Computed values

formula	symmetry	system	method	remark	result
C54 TiSi2	Fddd	K substituting for Ti, 25% K	r2SCAN	-	lattice parameter along the a axis 4.792 Å; cell length b 9.598 Å; c-axis length 8.883 Å; mean dopant-site bond length (CN = 10) 3.231 Å; relative variation of the volume per atom 21.79 %
Cs₃RbTl₂Cl₁₀	Pmm2	-	HSE06	-	V/N 38 Å^3/atom
SnSiGe₂	Pmc2₁	neutral V_Ge center (site 4 of 4), vs. pure elements, 32 atoms/cell	GAM	doubtful: it includes the strain energy of another functional's geometry	formation enthalpy 0.9 eV
ScMo₂Fe₉	R-3m	-	vdW-DF2	-	DOS within ~0.4 eV of EF 1.346 states/eV per atom; degree of spin polarisation around EF -0.62 %; largest single-site spin moment (m_max) 1.479 Bohr magnetons
La₂Fe₂Al₂C	C2/m	(010) face, film 4.2 angstroms in thickness	r2SCAN	-	average nearest-neighbor distance 2.142 Å; extent of the slab's atomic coordinates along the surface normal 2.628 Å; closest atom–atom distance 1.735 Å
Ti₆Si₃N₂	C2/m	-	PET-MAD-S 1.6 (machine-learned potential)	-	G_VRH 68.83 GPa; Young's modulus (Voigt–Reuss–Hill average) 177.9 GPa; maximum zone-centre phonon frequency ω_max of the modelled cell 618.8 cm⁻¹; VRH Poisson's ratio 0.292; longitudinal wave velocity of the polycrystalline aggregate 7.325 km/s; vt (polycrystal) 3.967 km/s
Ru₃Ir	Pmmn	-	WC	doubtful: it includes the strain energy of another functional's geometry	heat of formation -0.1 eV per atom
RhPt₆Au	P4/mmm	Zn_Au center, 1 out of 4	PBEsol+DMFT	-	largest long-lived d-shell local moment in the paramagnetic state 0.432 Bohr magnetons; largest instantaneous d-shell magnetic moment 1.322 Bohr magnetons
MgLa₂Sn₉	P4/mmm	-	HSE06	-	DOS within ~0.4 eV of EF 0.424 states/eV per atom
Ca₂MnO₄	Pbam	(010) face, film 13.9 angstroms in thickness	r²SCAN+rVV10	-	calculated E_gap 1.7 eV
AuCu3-type YPd₃	-	(111) face, film 9.4 angstroms in thickness	r²SCAN+SOC	-	surface energy per unit area 1.5 J/m²
Li₂BrI	Cm	Cl_Br center (site 1 of 2), 1 out of 12	PBE0	-	calculated widest gap in the density of states around EF 5.976 eV; calculated HOMO-LUMO gap 5.976 eV